When Ga3O3(AsO4) (space group R3m) is calculated with r²SCAN (remark: signs depend on the cell's orientation), the Pockels coefficient (r22) is 1.48 pm/V, the Pockels coefficient (r13) is 1.35 pm/V, the Pockels coefficient (r51) is 0.78 pm/V and the Pockels coefficient (r33) is 0.41 pm/V. We ran HSE06+SOC on WMo2Se6 (space group P3m1) and found that its undoped conductivity over relaxation time (a, 900 K) is 0.0043 ×10¹⁸ per Ω m s. We ran PBEsol+SOC on Hf2Pd (space group I4/mmm) and found that its plasma energy (a) is 4.7 eV and its plasma energy (c) is 4.5 eV. When Hf2NbTe2 (space group I4/mmm) is calculated with r²SCAN, the electron phonon coupling lambda is 0.38, the three lowest branches share of lambda is 27 %, the superconducting temperature is 0.15 K, the superconducting temperature anisotropic is 0.18 K, the superconducting temperature by McMillan's formula is 0.18 K and the superconducting temperature by Allen and Dynes formula is 0.19 K. We ran r2SCAN+U on Mg2MnF6 (space group P-31m) and found that its mean on site force constant (Mg) is 211 N/m, its mean on site force constant (Mn) is 147 N/m and its mean on site force constant (F) is 117 N/m. When BaIr2B2 (space group I4/mmm) is calculated with r²SCAN, the rms displacement along one axis at 298 K (Ba) is 0.091 Å, the rms displacement along one axis at 298 K (Ir) is 0.061 Å and the rms displacement along one axis at 298 K (B) is 0.080 Å. When Sr3SeS2 (space group P-3m1) is calculated with r2SCAN+rVV10, the vibrational free energy (50 K) is 27 meV/atom, the vibrational free energy (100 K) is 23 meV/atom, the vibrational free energy (200 K) is 2 meV/atom, the vibrational free energy (298 K) is -30 meV/atom, the vibrational free energy (600 K) is -171 meV/atom and the vibrational free energy (1000 K) is -418 meV/atom. We ran r²SCAN on SrNiGe2 (space group Cmcm) (remark: without LO-TO splitting) and found that its top optical phonon is 243 cm-1. When Ca3Rh8B6 (space group Fmmm) is calculated with r2SCAN+SOC (remark: The undoped crystal's own electrons and holes change the coefficient by 10 μV/K or more up to 10²¹ per cm³ at 300 K, up to 10²¹ at 600 K and up to 10²¹ at 900 K, and the second set's often at heavier doping and lower temperature too. Those values, of which some even have their sign reversed, hang on the overlap, and on giving electrons and holes the same relaxation time. r2SCAN can close a real gap), the undoped Seebeck coefficient (c, 300 K) is 7 μV/K, the undoped Seebeck coefficient (c, 600 K) is 13 μV/K and the undoped Seebeck coefficient (c, 900 K) is 16 μV/K. We ran HSE06+SOC on free carriers (electrons) in β-bismuth niobate and found that its Seebeck coefficient at 600 K (doping 1e+18 per cm³) is -762 μV/K, its Seebeck coefficient at 600 K (doping 1e+19 per cm³) is -564 μV/K, its Seebeck coefficient at 600 K (doping 1e+20 per cm³) is -366 μV/K and its Seebeck coefficient at 600 K (doping 1e+21 per cm³) is -168 μV/K. When free carriers (electrons) in SrAl2(P2O7)2 (space group P-1) is calculated with r2SCAN+SOC, the Seebeck coefficient at 900 K (doping 1e+18 per cm³) is -582 μV/K, the Seebeck coefficient at 900 K (doping 1e+19 per cm³) is -384 μV/K, the Seebeck coefficient at 900 K (doping 1e+20 per cm³) is -196 μV/K and the Seebeck coefficient at 900 K (doping 1e+21 per cm³) is -60 μV/K. We ran r²SCAN on half-Heusler ErPtSb (at a temperature of 600 K) and found that its cubic forces at classical thermal displacements percent of harmonic is 22, its four phonon percent of heat carrying phonons scattering is 14 and its tunnelling percent of conductivity is 3. We ran r²SCAN on MgScAlO4 (space group R3m) and found that its elastic constant (C11) is 291 GPa, its elastic constant (C12) is 135 GPa, its elastic constant (C13) is 122 GPa, its elastic constant (C33) is 283 GPa, its elastic constant (C44) is 83.2 GPa and its elastic constant (C14) is -8.8 GPa. When double perovskite Ba2InSbO6 (at a temperature of 300 K) is calculated with r²SCAN, the median free path (heat carriers) is 9.7 nm, the median speed (heat carriers) is 3.0 km/s and the median lifetime (heat carriers) is 4.7 ps. When Ca2InAlS5 (space group Cmc21) is calculated with r²SCAN, the largest shear thickness coupling k2 is 3.2 %, the largest clamped film e31f is 0.18 C/m² and the largest harvesting figure is 0.23 GPa. We ran HSE06+SOC on holes in Rh3InPbS2 (space group R-3m) and found that its Seebeck coefficient at 300 K (doping 1e+18 per cm³) is -18 μV/K, its Seebeck coefficient at 300 K (doping 1e+19 per cm³) is -17 μV/K, its Seebeck coefficient at 300 K (doping 1e+20 per cm³) is -16 μV/K and its Seebeck coefficient at 300 K (doping 1e+21 per cm³) is 16 μV/K. We ran r2SCAN+SOC on electrons in CuSbS3 (space group R-3) (remark: The undoped crystal's own electrons and holes change the coefficient by 10 μV/K or more up to 10¹⁹ per cm³ at 600 K and up to 10²⁰ at 900 K, and the second set's often at heavier doping and lower temperature too. Those values hang on the gap, and on giving electrons and holes the same relaxation time. r2SCAN usually makes a gap too narrow. HSE06 gives these bands a gap of 0.86 eV) and found that its highest power factor over relaxation time (300 K) is 5.2 ×10¹⁰ W/(m K² s), its highest power factor over relaxation time (600 K) is 13 ×10¹⁰ W/(m K² s) and its highest power factor over relaxation time (900 K) is 19 ×10¹⁰ W/(m K² s). We ran r²SCAN on copper selenate (space group Pnma) (at a temperature of 300 K) and found that its lattice thermal conductivity (a) is 2.9 W/(m K), its lattice thermal conductivity (b) is 2.6 W/(m K) and its lattice thermal conductivity (c) is 2.2 W/(m K). When free carriers (electrons) in Cd4TeSe3 (space group R3m) is calculated with r2SCAN+SOC (remark: The undoped crystal's own electrons and holes change the coefficient by 10 μV/K or more up to 10¹⁸ per cm³ at 600 K and up to 10¹⁹ at 900 K, and the second set's often at heavier doping and lower temperature too. Those values hang on the gap, and on giving electrons and holes the same relaxation time. r2SCAN usually makes a gap too narrow. HSE06 gives these bands a gap of 0.63 eV), the Seebeck coefficient at 600 K (doping 1e+18 per cm³) is -222 μV/K and the Seebeck coefficient at 600 K (doping 1e+19 per cm³) is -122 μV/K. We ran r²SCAN on La(BF4)3 (space group P63/m) and found that its mean phonon frequency (La) is 138 cm-1, its mean phonon frequency (B) is 895 cm-1 and its mean phonon frequency (F) is 349 cm-1. We ran r²SCAN on Cd3ZnTe4 (space group I-42m) and found that its powder d is 54.9 pm/V, its largest d with pump and harmonic polarised alike is 75.1 pm/V and its Miller ratio is 0.191 pm/V. We ran r²SCAN on magnesium phosphide (space group P42/nmc) and found that its rms displacement along one axis at 298 K (Mg) is 0.103 Å and its rms displacement along one axis at 298 K (P) is 0.091 Å. We ran r²SCAN on LaRhIrO6 (space group P-31c) (at a temperature of 600 K) and found that its cubic forces at classical thermal displacements percent of harmonic is 22, its four phonon percent of heat carrying phonons scattering is 10 and its tunnelling percent of conductivity is 14. We ran r²SCAN on TiAuGa (space group F-43m) and found that its largest shear thickness coupling k2 is 0.5 %, its largest clamped film e31f is 0.30 C/m² and its largest harvesting figure is 0.4 GPa.